Q: What does optB88-vdW//r²SCAN+rVV10 give for the reaction [C4H9O3P]H* + Hf(NMe2)4 → [C4H9O3P]Hf(NMe2)3* + HNMe2 (Hf(NMe2)4 = tetrakis(dimethylamido)hafnium) at a full inhibitor layer of butylphosphonic acid (bound by BuPO3H2 → PC4H10O3* + ½ H2; 5.9 per nm²) on bare Mo(110) (1.54 nm² cell) (remark: not checked against measurements; from a constrained structure, not a true saddle)?
A: The transition-state energy relative to the separated reactants is 4.91 eV and the barrier height measured from the adsorbed state is 5.65 eV.

Q: What does r²SCAN+rVV10 give for the reaction MoO2Br2 → MoO2Br* + Br* on bare Pt(111) (1.07 nm² cell) (remark: this method missed its lab check on barriers; its electronic state is in doubt)?
A: The transition-state energy relative to the separated reactants is -1.20 eV.

Q: What does HSE06-D3(BJ)//r²SCAN+rVV10 give for the reaction O-[C6H15Si]* + HfCp(NMe2)3 → O-Hf(C5H5)(NMe2)2* + [C6H15Si]NMe2 (HfCp(NMe2)3 = (cyclopentadienyl)tris(dimethylamido)hafnium) at a full inhibitor layer of butyl(dimethylamino)dimethylsilane (bound by SiMe2(nBu)(NMe2) + H* → SiC6H15* + C2H7N; 2.1 per nm²) on amorphous SiO2 with 4.1×10¹⁴ OH/cm² (supercell area of 1.45 nm²) (remark: not checked against measurements; a higher saddle may lie on the way; from a constrained structure, not a true saddle; one patch of a glass that a learned potential made; the slab has a lower form)?
A: The transition-state energy relative to the separated reactants is 2.33 eV and the barrier height measured from the adsorbed state is 3.16 eV.

Task: estimate the r²SCAN+rVV10 result for the reaction [C2H3O2]* + Ru(EtCp)2 → EtCp* + [C2H3O2]Ru(EtCp) (Ru(EtCp)2 = bis(ethylcyclopentadienyl)ruthenium) at a full inhibitor layer of acetic acid (bound by AcOH + OH* → C2H3O2* + H2O; 3.4 per nm²), less one molecule per cell, on a-WO3 with 4.1 OH/nm² (W native oxide model) (supercell area of 1.46 nm²) (remark: not checked against measurements; a higher saddle may lie on the way; an inhibitor lifts off the surface, over an unknown barrier; from a constrained structure, not a true saddle; may be too low, as electrons probably enter the slab's coarsely sampled conduction band; one patch of a glass that a learned potential made).
Answer: transition-state energy relative to the separated reactants 1.38 eV